Computed values

At the PBEsol level, SrGaAlTe4 in P4/nbm, no. 125 shows a Debye temperature (elastic) of 187.5 K.
According to GFN1-xTB (tight binding), ordered AlP0.8Sb0.2 in I-4, no. 82 has a Debye temperature (elastic) of 406.8 K.
According to HISS, AgZn2AlTe4 in I-42m, no. 121 has a Debye temperature (elastic) of 219.9 K.
According to HISS, LaCu2Si in R-3m, no. 166 has a Debye temperature (elastic) of 322.9 K.
According to PBEsol, InAlS3 in R3c, no. 161 has a Debye temperature (elastic) of 384.6 K.
According to PBEsol, ScRuNiIn in F-43m has a Debye temperature (elastic) of 363.1 K.
At the PBEsol level, TaRu2Pt in I-4m2 shows a Debye temperature (elastic) of 438.8 K.
According to HSEsol, KScTe2 in P6_3/mmc, no. 194 has a Debye temperature (elastic) of 224.8 K.
According to PBEsol, MgAgCu2 in I4/mmm, no. 139 has a Debye temperature (elastic) of 322.1 K.
At the PBEsol level, ordered CuBS0.5Se1.5 in C2, no. 5 shows a Debye temperature (elastic) of 421.2 K.
According to LDA+U, CuAl2AsTe2 in I-4m2, no. 119 has a Debye temperature (elastic) of 278.2 K.
At the r2SCAN level, NiAl5 in C2/m shows a Debye temperature (elastic) of 510.2 K.